How well do first-principles methods describe Nb4Cr2Si5 (Ibam)?

### Density
| source | value | notes |
|---|---|---|
| GGA-PBEsol | 6.63 g/cm³ | calculated |
| r²SCAN | 6.42 g/cm³ | calculated |
| expt. | 6.41 g/cm³ | Si5V6 type, X-ray density, X-ray diffraction |